TASK run on O-vacancy defect with NH added, near the a-SiO2/a-InGaZnO4 heterointerface, at a depth of 2.2 Å in amorphous InGaZnO4 from interface 1 (remark: one site in one model; shallow levels aren't counted; the passivant doesn't stay bonded at the defect; a nearby site is lower; a lower state of another sort isn't counted; includes a wider rearrangement of the stack; a more oxidized form may be more stable) finished: stable charge with the Fermi level at the VBM of amorphous InGaZnO4 = 6 e, stable charge with the Fermi level at the CBM of amorphous InGaZnO4 = 0.00 e